Calculated properties

Calculations on regular network In-O bond near the interface of a-InGaZnO₄ with an a-Al₂O₃ overlayer (3.3 Å into the amorphous InGaZnO4 from interface 2, total charge 0, reaction: In-O + H2O → In-OH + H-O) with HISS (remark: one path at one site in one model; may include a change elsewhere in the stack; the products have a lower arrangement; not checked against measurements) yield an energy of the final state relative to the neutral site alone and H2O in the gas of 0.27 eV. Calculations on an O atom (neighbours Ga at 1.81 Å (which has 4 O), In at 2.09 Å (5 O), In at 2.15 Å (5 O), Zn at 2.37 Å (5 O)) in amorphous InGaZnO₄ with a low mass density of 5.53 g cm⁻³ (pristine, quenched model 8) with LAK ΔSCF on r2SCAN geometries (remark: not checked against measurements; a learned potential made the glass) yield a core-level O 1s binding-energy shift (relative to its element's mean in the defect-free film) of 0.09 eV. With ωB97M-V//ωB97X-D3(BJ), we obtain for gaseous Ir(SiH3)⁺ (rearranged, cation of: (silyl)iridium) a ground-state spin multiplicity of 2. Calculations on sodium on the titanium site (Na_Ti) in anatase titania with HSE06 hybrid DFT (remark: the host's gap is unsure) yield a transition level above valence band (+3/+2) of 1.17 eV, a transition level below conduction band (+3/+2) of 2.52 eV, a transition level above valence band (+2/0) of 1.35 eV and a transition level below conduction band (+2/0) of 2.33 eV. Calculations on the aqueous equilibrium [Zn(SO4)(H2O)5] + SO4²⁻ ⇌ [Zn(SO4)2(H2O)4]²⁻ + H2O (ligand, in any protonation state: sulfate) with r2SCAN-D4/SMD//B3LYP-D4 with no outer waters (remark: the same calculation in ωB97M-V/SMD missed its lab check; the method's mean absolute error on like measurements is 8.8 log units) yield a log10 of the binding constant at 25 °C of 8.3. With optB88-vdW//rev-vdW-DF2, we obtain for the reaction Ru(tmm)(CO)* → Ru(CO)* + tmm* on Ru(10-15) (tmm: trimethylenemethane) (remark: the same calculation in rev-vdW-DF2 missed its lab check) an activation barrier from the adsorbed reactant of 0.78 eV. Calculations on a C atom (in C5H13AlO; bonded to H, O and 2 C) of reacted AlMe2(OiPr) (inserted into a surface Si-O bond) on dehydrated a-SiO₂ (strained, exposed Si sites, 1.4 free OH nm⁻²) (adsorbed at an areal density of 0.69/nm²) with HSE06 ΔSCF on r2SCAN+rVV10 geometries (remark: its lab check passed, but had no case like this; one small patch, and a learned potential made the glass; the surface is metastable, as it has a lower form; other products may be lower) yield a core-level C 1s binding energy (from the vacuum level of the adsorbate-free surface, calibrated to one measured line) of 293.32 eV. Calculations on the Mg_Ti–V_O defect complex at the 180° (100) domain wall in tetragonal PbTiO₃ (with a and b clamped to SrTiO3, charge 0, defect at (0.5, 0.5, 0.5) and (0.5, 0, 0.5) of the non-polar parent's cell, one defect per 65 Å² of wall) with LDA on r2SCAN+rVV10 geometries (remark: not checked against measurements) yield a binding energy to the wall (positive if they attract) of 0.506 eV and a size of its energy difference between the two domains of 0.001 eV.